DFT results

## Mg2Zn3S4Se (space group Imm2)
PET-MAD-S 1.6 (machine-learned potential) results
K$_{0}$: 66 GPa